First-principles data

gas-phase reaction La(iPrCp)3 + H2O → La(iPrCp)2(OH) + iPrCpH by ωB97M(2)//PBE0-D3(BJ) (remark: not checked against measurements; the saddle lies below the separated products; the barrier from the reactants' complex may be much higher) -> one-step activation enthalpy at 298 K relative to the separated reactants 36.0 kJ/mol
cubic iridium (Fm-3m, cubic), compressed along the [110] axis, cell otherwise free to relax by DFT (r2SCAN) (remark: past the first instability in r2SCAN) -> E_strain at 19% compressive strain 1782.4 meV per atom, E_strain at 20% compressive strain 1985.9 meV per atom, E_strain at 22% compressive strain 2473.8 meV per atom
melt-quenched amorphous InGaZnO4 (quench rate 270 K/ps), O atom (bonded to 2 In, 1 Ga and 1 Zn at 2.02 to 2.15 Å), quenched sample no. 3, free of defects by r2SCAN with semicore states (remark: such values missed their lab check; a learned potential made the glass) -> C_Q (e²qQ/h) of ¹⁷O -2.94 MHz
unmodified HfO2(-111) in the monoclinic phase, ordered monolayer of the carboxylic acid C5H10O2 (R-COOH → RCOO* + H*, R = butyl, H* on a surface anion) by BEEF-vdW on rev-vdW-DF2 geometries (remark: not checked against measurements; a small difference, which magnifies errors) -> energy change per molecule added on taking the packing density from 2.29 to 4.58 per nm² (negative if energy is released) -1.2 eV
monoclinic (P21/c) ZrO2 with Sc on 12.5% of the cation sites and compensating vacancies on 3.12% of the O sites, stress-free, one quasi-random Zr28Sc4O62 cell by r2SCAN+rVV10 (remark: not checked against measurements) -> mean optical dielectric constant 4.76
(101)-oriented α-cristobalite SiO2 with a single-silanol surface concentration of 4.9 × 10¹⁴ cm⁻², In atom (in CH4InO; bonded to O and C, and to 2 O of the surface) of the adsorbed product of the step O-InMe2* + H2O → O-InMe(OH)* + CH4 (earlier: InMe3 binds at O-H and loses Me as CH4), coverage 0.61 × 10¹⁴ cm⁻² by r2SCAN ΔSCF on r2SCAN+rVV10 geometries (remark: its lab check passed, but had no case like this; its calibration, in a metal, may not carry over; the product may have lower forms) -> In 3d5/2 core-level binding energy (CLBE, from the surface's pre-adsorption vacuum level, aligned to one measured peak) 451.09 eV
elementary step *Al(acac) → *Al + *acac over Ru(0001), acac: acetylacetonate by rev-vdW-DF2 (remark: DFT didn't follow the whole path) -> d_TS(Al-O), breaking bond 2.92 Å, magnitude of the TS imaginary frequency with the slab atoms held fixed 62 cm^-1, net adsorbate charge at the transition state from Bader analysis -0.15 e, zero-point vibrational energy correction to the forward reaction barrier -0.03 eV
HfO2/SiO2/(110) Si heterostructure, O atom (bonded to 2 Si at 1.64 Å with an angle of 129°; 3.0 Å from the defect's centre; 1.5 Å into the amorphous SiO2 from the Si/SiO2 interface at the channel's upper face) at a Si dangling bond (backed by three Si, a centre of the Pb family) (charge 0; spin moment 1 μB; 0.9 Å into the Si from the Si/SiO2 interface at the channel's upper face) in a stack by PBEsol ΔSCF on HSE06 geometries (remark: atoms' shifts narrowly missed their lab check; one small model of the interface; the mean of any spin-split line) -> O 1s binding energy shift with respect to the average peak position within the amorphous SiO2 on top of the channel without the defect -0.47 eV